DFT-r2SCAN run on anti-NiAs-type RhB finished: ΔE_f = -0.43 eV per atom
HSEsol run on InRb2Br5 in I4mm finished: ΔE_f = -1.44 eV per atom